- K2NaIrH6 (space group Fm-3m), +1.6% biaxial strain in the (110) plane: OFR2 atomic volume 13 A^3/atom
- Fe2Sn3Si (space group I4mm): DFT-r2SCAN atomic volume 19 A^3/atom
- Pd6 Sb1 Y1 (space group P4/mmm): MACE-MPA-0 (machine-learned potential) lowest q = 0 optical phonon frequency ν_opt (minus sign if imaginary) 64.86 cm⁻¹
- Mg2PtZn3 (space group R-3m): PET-OMat-S (machine-learned potential) isotropic shear modulus μ (Hill approximation) 52.14 GPa, Hill Young's modulus EH 131.0 GPa, elastic stiffness c11 147.8 GPa, elastic stiffness c12 53.95 GPa, elastic stiffness c13 53.71 GPa, elastic stiffness c33 191.7 GPa
- Nb1 Sb1 Ta2 (space group P4₂/mmc): DFT-PBEsol K0 197 GPa
- Cd3Mn3S2Se4 (space group P-3m1): DFT-r2SCAN (remark: not the ground state) atomic volume 21 A^3/atom
- Bi1 N1 Y2 (space group P4/nmm): TM electronic density of states near the Fermi level (within about 0.2 eV) 0.104 states/eV per atom
- γ-CuI (space group F-43m): DFT-HSE06 calculated bandgap 2.7 eV; vs expt.: band gap 3.12 eV (zincblende, direct, T up to about 10 K)
- As1 Cl3 F1 Rb1 (space group P1): DFT-PBEsol ω_max(Γ) of the simulation cell 622.3 cm⁻¹, enthalpy of mixing ΔH_mix from the C2 end members RbAsF₄ and RbAsCl₄ 0.913 meV per atom
- Cd3 Co2 Ni1 (space group P4/mmm), lattice parameters set to NiCo₂Al₃ values: DFT-HSE06 (remark: doubtful; without LO-TO splitting) ω_max(Γ) 351 cm⁻¹
- MgScPtCu (space group F-43m): DFT-HSE06 (remark: doubtful: it includes the strain energy of another functional's geometry) E_form -0.8 eV per atom
- ordered Hg₀.₂Zn₀.₈Te (space group I-4m2): DFT-HSE06 calculated bandgap 1.5 eV
- Cu1 Pb5 Y1 (space group P4/mmm): DFT-PBEsol lowest q = 0 optical phonon frequency ν_opt (minus sign if imaginary) 35.91 cm⁻¹
- BaCaOTe (space group P63mc): DFT-r2SCAN E_form -2.3 eV per atom
- Ag2 Ta1 (space group Cmcm): DFT-r2SCAN E_form 0.5 eV per atom
- As1 Ga1 In3 N3 (space group P3m1): DFT-PBEsol lowest q = 0 optical phonon frequency ν_opt (minus sign if imaginary) 29.05 cm⁻¹